DFT results

## HfNb$_3$CN$_3$ in P3m1, #156
PBEsol results
compression modulus: 315 GPa

## Pt$_5$IrGe$_2$Si in Amm2, #38
PBEsol results
compression modulus: 210 GPa

## ZrNiCu$_4$ in F$\bar{4}$3m, #216
HSE06 results
compression modulus: 147 GPa

## NaCaP in P$\bar{6}$2m, #189
PBEsol results
compression modulus: 45 GPa

## InAlGa2O6 in Cm
SevenNet-0 (machine-learned potential) results
compression modulus: 145 GPa

## NbRh$_2$Zn in I4/mmm, #139
PBEsol results
compression modulus: 232 GPa

## GeZrSnO$_6$ in Cm, #8
PBEsol results
compression modulus: 149 GPa

## AuBiW$_2$O$_8$ in P$\bar{1}$, #2
r2SCAN results
compression modulus: 99 GPa

## SrLaIr$_2$P$_2$ in P$\bar{3}$m1, #164
PET-MAD-S 1.6 (machine-learned potential) results
compression modulus: 99 GPa

## Mg4Mn4Si3Ge in I4mm
PBEsol results
remark: not the ground state
compression modulus: 99 GPa

## Ir$_3$Al$_5$ in P2/m, #10
HSE06 results
compression modulus: 139 GPa

## Ru$_3$Zn in P4/mmm, #123
MACE-MPA-0 (machine-learned potential) results
compression modulus: 233 GPa

## Pd9AlIn2 in Immm
PET-MAD-S 1.6 (machine-learned potential) results
compression modulus: 143 GPa

## K$_3$Cu$_3$Sb$_2$ in R$\bar{3}$m, #166
LDA results
compression modulus: 27 GPa

## SrCd$_2$As$_2$O$_8$ in R$\bar{3}$, #148
SevenNet-l3i5 (machine-learned potential) results
compression modulus: 66 GPa

## MgHf$_3$As$_4$ in Pm$\bar{3}$m, #221
MACE-MPA-0 (machine-learned potential) results
compression modulus: 109 GPa

## ordered Mg$_{0.5}$Hg$_{0.5}$Te in I$\bar{4}$2d, #122
PET-OMAD-S (machine-learned potential) results
compression modulus: 37 GPa

## Sc2Se3 in C2/c
PBEsol results
compression modulus: 55 GPa

## Ag$_2$HgGeSe$_2$Te$_2$ in Fmm2, #42
PET-OMAD-S (machine-learned potential) results
compression modulus: 48 GPa

## ordered MgAl$_{1.5}$In$_{1.5}$ in C222, #21
PBEsol results
compression modulus: 53 GPa

## PbTe$_2$ in I4/mcm, #140
PBEsol results
compression modulus: 45 GPa

## RuPdNi2 in P4/mmm
PBEsol results
compression modulus: 250 GPa

## CaBePH in P3m1, #156
PBEsol results
compression modulus: 75 GPa

## LaSc3O6 in R-3
PBEsol results
compression modulus: 137 GPa

## Nb$_3$Mo$_3$CuAl in R3, #146
PBEsol results
compression modulus: 208 GPa

## CoRh3As4 in Pm
PBEsol results
compression modulus: 180 GPa

## eta-Ti3N2 in R-3m
SevenNet-0 (machine-learned potential) results
compression modulus: 165 GPa

## nickel carbodiimide (NiCN$_2$) in R$\bar{3}$m, #166
PET-OMat-S (machine-learned potential) results
compression modulus: 143 GPa

## Ta2Ti3Mn in R-3m
MACE-MPA-0 (machine-learned potential) results
compression modulus: 168 GPa

## SrIr$_3$B$_2$ in P6/mmm, #191
PBEsol results
compression modulus: 237 GPa

## LuSbTe in I4/mmm, #139
r2SCAN results
compression modulus: 67 GPa

## Ge1 S4 Se4 Sn2 Ti1 in P1
rVV10 results
remark: doubtful: it relaxed to a cell whose proportions differ from the given one's by over 8%
compression modulus: 32 GPa